DFT results

compound & symmetry & case & method & remark & result & measured \\
\hline
CdMgSSe & Cm & - & GGA-PBEsol & - & formation energy per atom -0.96 eV per atom & - \\
CsCuTe & P6₃/mmc & - & BEEF-vdW & without LO-TO splitting & highest optical phonon frequency at Γ 139 1/cm & - \\
3R-MoS₂ & R3m & uniaxially strained by +2% along [11̄00] & HSE06+D3 & - & length of lattice vector a 3.179 angstrom; c lattice constant 18.57 angstrom; density 4.968 g/cm³; average nearest-neighbor distance ⟨dNN⟩ 2.381 angstrom; minimum first-shell distance around Mo 2.381 angstrom; longest Mo bond length in the first coordination shell 2.399 angstrom & unstrained MoS2 (3R, R3m): density 5.0098 g/cm³ (single crystal); unstrained MoS2 (molybdenite-3R, R3m): a = 3.16, c = 18.45 Å \\
Ti₂Mo₂C₃ & I4/mmm & - & r²SCAN & - & computed band gap 0.00 eV & - \\